First-principles data

cubic Ti₇Te in Fm3̄m, P = 12 GPa / GFN1-xTB (tight binding) / mean atomic volume 17 Å³/atom
monoclinic AgCu₂Ga₅ in Cm / DFT-HSE06 / mean atomic volume 16 Å³/atom
cubic NbCu₇ in Fm3̄m / SCAN+rVV10 / mean atomic volume 12 Å³/atom
TiNbRh6Pb4 in Cmmm / DFT-PBEsol / mean atomic volume 17 Å³/atom
rhombohedral Au₂Mg₃ in R3̄m / DFT-PBEsol / mean atomic volume 19 Å³/atom
trigonal In₃As₂Sb in P31m / DFT-r2SCAN / mean atomic volume 31 Å³/atom
ScRuZn5 in P4/mmm / rMS-RPBEl / mean atomic volume 17 Å³/atom
tetragonal SrEu₃Mg₄ in P4/mmm / PBEsol+U / mean atomic volume 33 Å³/atom
rhombohedral Cr₂GaN in R3m, opposite spins on successive (112̄0) layers / SOGGA / mean atomic volume 11 Å³/atom
monoclinic PAsTe₃ in P2₁/m / SCAN+rVV10 / mean atomic volume 28 Å³/atom
monoclinic LiSb₃O₈ in P2₁/c / MACE-MPA-0 (machine-learned potential) / mean atomic volume 12 Å³/atom
trigonal InGa₃Sb₂As₂ in P3m1 / PBEsol+D3 / mean atomic volume 27 Å³/atom
orthorhombic CrRu₂MgZn in Pmmn, +2.25% (100) biaxial strain / DFT-r2SCAN / mean atomic volume 14 Å³/atom
trigonal Cd₂Mg₄S₅Se in P3m1 / DFT-PBEsol / mean atomic volume 24 Å³/atom
monoclinic Rb₃NaAu₂Bi₂ in Pm / PET-MAD-S 1.6 (machine-learned potential) / mean atomic volume 36 Å³/atom
tetragonal La₄AsTe₇ in P4̄m2 / DFT-PBEsol / mean atomic volume 30 Å³/atom